DFT results

rhombohedral BaTiO3 [R3m], Mg on Ba's site / DD-RSH-CAM / Mg–O nearest-neighbour bond length for charge +2: 2.00 Å / displacement of Mg from the lattice site in charge state +2: 0.85 Å / Mg–O nearest-neighbour bond length for charge 0: 2.02 Å / displacement of Mg from the lattice site in charge state 0: 1.11 Å